Simulation summary

S-doped β-Ga2O3 (C2/m, 5.56% of O sites substituted, 3.2×10²¹ cm⁻³), periodic array of neutral dopants, site beside 3 Ga (1 of them tetrahedral), at the undoped r2SCAN lattice, no spin-orbit coupling; r²SCAN (remark: not checked against measurements; the valence band edge is ill-defined); calculated mean energy of the lowest impurity band in the gap (above the valence band edge): 0.27 eV; calculated bottom of the lowest impurity band in the gap (above the valence band edge): 0.07 eV; calculated top of the lowest impurity band in the gap (above the valence band edge): 0.45 eV; filling of the lowest impurity band in the gap: 100 %; share on S of the lowest impurity band in the gap: 29 %; share on S's neighbors of the lowest impurity band in the gap: 9 %
freestanding (100)-oriented ZrO2 thin film 6 cation layers thick, cut from the ferroelectric orthorhombic Pca2_1 phase, polar axis c, 1×2 cell, bare, doped with 1 Sr for Zr and 1 O vacancy per 51 Å² cell, dopants in the outermost cation layer; r2SCAN+rVV10 (remark: not checked against measurements; the k-mesh can miss a band edge); ionisation energy I for the face near the dopant sites: 6.39 eV; ionization energy (IE) on the side opposite the dopants: 7.59 eV; electron affinity χ on the dopant side: 2.38 eV; electron affinity (EA) at the face farther from the dopants: 3.58 eV; calculated E_gap (counting any surface states): 4.01 eV